[HSE06] C_O with added F near the a-Al2O3/a-InGaZnO4 interface, 6.3 Å from interface 2 on the amorphous InGaZnO4 side (remark: one site in one model; includes a wider rearrangement of the stack; a lower state of another sort isn't counted; an unsure charge correction; its depth differs with its charge; not checked against measurements): binding energy relative to interstitial F 6.3 Å into amorphous InGaZnO4, bound positive, Fermi level at the amorphous InGaZnO4 valence band edge = 0.25 eV, binding energy of F relative to interstitial F at 6.3 Å into the amorphous InGaZnO4, positive for bound, EF at the a-InGaZnO4 midgap = 0.25 eV, F dissociation energy to interstitial F 6.3 Å into a-InGaZnO4, EF at the CBM of a-InGaZnO4 = 1.03 eV